Calculated properties

Q: What does r²SCAN+rVV10 give for a single Cu atom adsorbed on graphene?
A: The nearest-neighbor C distance at the lowest-energy site is 2.15 Å, the adatom height at the lowest-energy site, relative to the outermost atom of the clean surface is 2.11 Å, the Bader partial charge at the energetically preferred site is 0.12 e and the absolute Hirshfeld spin moment of the adatom at its most stable site is 0.77 Bohr magnetons.

Task: estimate the r²SCAN+rVV10 result for a single Rh adatom on bare TaC(100).
Answer: nearest-neighbour distance to C at the saddle point for the most facile hop 2.23 Å, adatom z coordinate at the saddle point of the easiest hop, with the clean surface's topmost atom at z = 0 1.63 Å, Bader charge in the transition state (TS) of the easiest hop -0.25 e and adatom spin moment magnitude (Hirshfeld) at the lowest-barrier hopping saddle point 0.00 Bohr magnetons

Q: What does RPBE give for an isolated Ru adatom on Co(0001) covered with 0.25 ML of C (remark: the added element's arrangement is assumed)?
A: The nearest-neighbour distance to C at the saddle point for the most facile hop is 1.83 Å, the adatom z coordinate at the saddle point of the easiest hop, with the clean surface's topmost atom at z = 0 is 0.98 Å, the Bader charge in the transition state (TS) of the easiest hop is 0.19 e and the adatom spin moment magnitude (Hirshfeld) at the lowest-barrier hopping saddle point is 1.00 Bohr magnetons.

Q: What does DFT-PBEsol give for a single Ru adatom on Rh(111) with a quarter monolayer of C (remark: the added element's arrangement is assumed)?
A: The nearest-neighbour distance to C at the saddle point for the most facile hop is 1.88 Å, the adatom z coordinate at the saddle point of the easiest hop, with the clean surface's topmost atom at z = 0 is 0.91 Å, the Bader charge in the transition state (TS) of the easiest hop is 0.45 e and the adatom spin moment magnitude (Hirshfeld) at the lowest-barrier hopping saddle point is 0.59 Bohr magnetons.

Task: estimate the r²SCAN+rVV10 result for a single Co atom adsorbed on clean TiC(100).
Answer: nearest-neighbor C distance at the lowest-energy site 1.98 Å, adatom height at the lowest-energy site, relative to the outermost atom of the clean surface 1.52 Å, Bader partial charge at the energetically preferred site 0.36 e and absolute Hirshfeld spin moment of the adatom at its most stable site 1.79 Bohr magnetons